Simulation summary

ordered AlSe₀.₅S₀.₅, two-dimensional structure, 2L, parallel, top-layer Se over bottom-layer S; HSEsol (remark: doubtful); electron affinity 4.02 eV
platinum diselenide, two-dimensional structure, bilayer, parallel stacking, Se above subsurface Se; LDA; electron affinity 4.82 eV
InGaTe2, sheet, two layers, turned 180°, Te over Te; HSE06@PBE (remark: doubtful); electron affinity 3.81 eV
WS2, sheet; RPBE; electron affinity 3.64 eV
zirconium(IV) sulfide, two-dimensional structure; r2SCAN; electron affinity 5.30 eV
GeSb2Te4, sheet, two layers, turned 180°, Te over Sb; PBE (remark: doubtful); electron affinity 3.90 eV
InSe, sheet, two layers, turned 180°, Se over In; rev-vdW-DF2; electron affinity 4.96 eV
Bi1 Sb1 Se1 Te2, two-dimensional structure, double layer, interlayer rotation 180°, Te at the Se top site; PBE+D3(BJ) (remark: doubtful); electron affinity 4.37 eV
cadmium(II) chloride, two-dimensional structure, bilayer, parallel stacking, Cl over Cl; PBE+D3(BJ); electron affinity 4.17 eV
molybdenum diselenide, two-dimensional structure, double layer, interlayer rotation 180°, Se at the Mo top site; HSE06@PBE; electron affinity 3.63 eV
Mo1 S1 Se1, two-dimensional structure, 2L, parallel, top-layer S over bottom-layer Se; LDA (remark: doubtful); electron affinity 3.88 eV
molybdenum ditelluride, two-dimensional structure, double layer, 180° relative rotation, Te facing a hollow of the other layer; MS2; electron affinity 3.91 eV
S1 Se1 Si1, two-dimensional structure; LDA+SOC (remark: doubtful); electron affinity 5.57 eV
Sb2 Sn1 Te4, two-dimensional structure; rev-vdW-DF2; electron affinity 4.45 eV
ordered In₀.₅Ga₀.₅S, two-dimensional structure, double layer, interlayer rotation 180°, S at the Ga top site; HSE06@PBE (remark: doubtful); electron affinity 3.95 eV
indium monosulfide, two-dimensional structure, double layer, 180° relative rotation, S facing a hollow of the other layer; r2SCAN+D3(BJ); electron affinity 4.61 eV